First-principles data

With HISS, we obtain for a Si dangling bond (backed by two Si and one O) with added H near the interface of Hf0.5Zr0.5O2/SiO2 on Si(001) (0.6 Å into the Si from interface 1, the upper (001) face of Si against SiO2) (remark: one site in one model; shallow levels aren't counted; a lower structure may be missing) a q for all E_F within the Si band gap of 0.00 e. With DFT (PBEsol), we obtain for the band of the symmetric Si-C stretch of CH3 bonded to Si and W (one mode per cell) at the reacting site after the step SiMe3(NMe2) → SiMe3* + NMe2* on clean W(110) (1.1 nm² surface cell) (remark: such values missed their lab check in r2SCAN+rVV10; the product may have lower forms) a band position (harmonic approximation) of 588 cm⁻¹. With ωB97M-V//ωB97X-D3(BJ), we obtain for the product-side complex in the gas-phase protolytic ligand exchange InF3 + PH3 → In(PH2)F2 + HF (in the singlet electronic state) (remark: not checked against measurements) a relative enthalpy at 298 K (vs. separated reactants) of -91.1 kJ mol⁻¹. Calculations on acid hydrolysis of the Si-C bond of Si(OH)3-C6H5 by H3O⁺ in water (cluster model of an as-deposited or plasma-treated low-k film) (reactants plus 3 explicit H2O, etchant conc. 1 M, direct non-adduct route) with r²SCAN-D4/SMD//B3LYP-D4 (remark: this method missed its lab check; the change with temperature is unreliable; probably too high, as the hydronium must stay beside the bond) yield a base-10 logarithm of the per-bond Eyring rate in s⁻¹ at 80 °C and an etchant concentration of 1 mol L⁻¹ of -4.7 and a base-10 logarithm of the per-bond Eyring rate in s⁻¹ at 160 °C and an etchant concentration of 1 mol L⁻¹ of -3.4. Calculations on the ligand transfer F* + SiCl4 → Cl* + SiFCl3, which hands Cl to a top Al atom (originally bonded to 5 F) on α-AlF3, (11-20) surface (1.39 nm² supercell) with r²SCAN+rVV10 yield a zero-point correction to the activation barrier from the adsorbed state of 0.00 eV, a zero-point energy correction to the transition-state energy, relative to the separated reactants of 0.03 eV, a ZPE correction to the adsorption energy before reaction of 0.03 eV and a ZPE correction to the reaction energy (separated reactants → separated products) of 0.00 eV. With r²SCAN on HSE06 geometries, we obtain for the C–C complex (C_O–C_O) in HfO2 (hafnia) (#29) (charge +1, spin 1/2, on the O site with 4 Hf at a mean 2.18 Å and the O site with 4 Hf at a mean 2.18 Å, about C1 symmetry, nucleus: Hf with 6 O at 1.97 to 2.48 Å and 2 C at 2.27 to 2.29 Å, 2.27 Å from the atom with the most spin) (remark: the electron may be partly the host's own) a spin density integrated over the atom's Voronoi cell of 0.100 electrons. Calculations on the metal atom (of those within 4 Å) whose 1s level changes most at interstitial H (charge +1) in amorphous InGaZnO4 with LAK on r²SCAN geometries (remark: such values missed their lab check, which had only other elements; a learned potential made the glass; some sites include a lasting rearrangement of the glass) yield an unsigned ¹¹⁵In QCC (C_Q), avg. of 13 In sites of 224 MHz, a min. absolute ¹¹⁵In QCC (C_Q, 13 In sites) of 53 MHz, a max. absolute ¹¹⁵In QCC (C_Q, 13 In sites) of 337 MHz, a 1σ variation over 13 In sites in the unsigned ¹¹⁵In NMR quadrupolar coupling C_Q of 72 MHz and a site-averaged magnitude of C_Q for ¹¹⁵In coordinated to 6 O (6 sites) of 199 MHz. With r2SCAN meta-GGA, we obtain for V_Ga near the Al2O3/In0.5Ga0.5As(110) interface (1.0 Å into the In0.5Ga0.5As from interface 1, the upper (110) face of In0.5Ga0.5As against Al2O3, site bonded to 3 As + 1 O) (remark: one site in one model; the defect moves or rebonds away from this site; includes a wider rearrangement of the stack; not converged with the cell's size; the same calculation in HSE06 missed its lab check) a trap energy E_T − E_V for the +1/-1 transition, with respect to the In0.5Ga0.5As valence band of 0.03 eV. With HSE06 ΔSCF on r²SCAN+rVV10 geometries, we obtain for a Si atom (in a molecule with no bond to the surface; bonded to 3 O and C) of intact adsorbed SiPh(OMe)3 on hydroxylated α-Al2O3(0001) (15.3 bridging OH/nm²) (at a coverage of 0.73/nm²) (remark: not checked against measurements) a ΔE_b Si 2p3/2 relative to Si bonded to 3 O and C in phenyltrimethoxysilane vapor of -0.15 eV. Calculations on W on Hf's site next to interstitial H in HfZrO4 (Pc) (net spin 1 μB at charge +2 and 2 μB at charge +1, in a metastable form at charge +1) with HISS (remark: the pair isn't bound at some charges; such values missed their lab check) yield a vertical emission energy for recombination of a conduction band electron with the defect in charge state +2 of 1.74 eV and a vertical excitation energy from the defect level to the CBM, initial charge state +1 of 3.79 eV. With r2SCAN meta-GGA, we obtain for ZnTe (zinc telluride) (#216) (fully relaxed (111)[1-10] shear deformation) a strain normal to the shear plane at 21% shear strain of 0.1 %, a strain normal to the shear plane at 24.5% shear strain of -0.1 %, a strain normal to the shear plane at 28% shear strain of -0.3 %, a strain normal to the shear plane at 31.5% shear strain of -0.6 %, a strain normal to the shear plane at 35% shear strain of -0.9 % and a strain normal to the shear plane at 38.5% shear strain of -1.2 %. Calculations on an O atom (bonded to 1 In, 2 Ga and 1 Zn; 4.00 Å from the defect) at an O vacancy holding two H (charge +2; as one H on metal and a hydroxyl; the missing O was bonded to 3 In and 1 Zn; nearest metals In at 2.2 Å, In at 2.4 Å, Zn at 2.5 Å, In at 3.1 Å and In at 3.2 Å) in a-In–Ga–Zn–O with cation ratio In:Ga:Zn = 1:3:6 with LAK on r²SCAN geometries (remark: such values missed their lab check; a learned potential made the glass) yield a ¹⁷O quadrupolar coupling constant C_Q of -1.22 MHz. Calculations on an ordered monolayer of the alcohol C12H26O (R-OH → RO* + H*, R = dodecyl, H* on a surface anion) on bare (110)-oriented RuO2 surface (surface density 3.4 molecules per nm², 2 in each cell) with BEEF-vdW on rev-vdW-DF2 geometries (remark: this kind of calculation missed its lab check; r2SCAN+rVV10's magnetism here may be an artefact; such changes were mostly too negative; without spin, though the layer may be magnetic) yield a work-function modification Δϕ due to the coating of -0.58 eV. Calculations on the gas-phase dissociative ionization e⁻ + HfCl2(OMe)2 → HfCl(OMe)2⁺ + Cl + 2 e⁻ with CCSD(T)//ωB97X-D3(BJ) (remark: not checked against measurements) yield an E_th (thermochemical, 0 K) of 11.85 eV. Calculations on an O atom (bonded to 3 In at 2.08 to 2.10 Å) (the higher in coupling of 2 such) in amorphous In-Zn oxide (In:Zn = 5:1) (defect-free, quenched sample 3) with r2SCAN meta-GGA (remark: such values missed their lab check; a learned potential made the glass; the sign means little, as η is near 1) yield a ¹⁷O quadrupolar coupling constant C_Q of 2.75 MHz and a quadrupolar asymmetry parameter η_Q of 0.93. Calculations on Re on the Al site (Re_Al) in AlN (aluminum nitride) (charge -1, spin 5/2, about C3v symmetry, nucleus: Al with 4 N at 1.89 Å, 5.14 Å from the atom with the most spin) with r²SCAN on HSE06 geometries yield a ²⁷Al nuclear quadrupole coupling constant (NQCC) of 0.76 MHz and a spin density integrated over the atom's Voronoi cell of 0.004 electrons.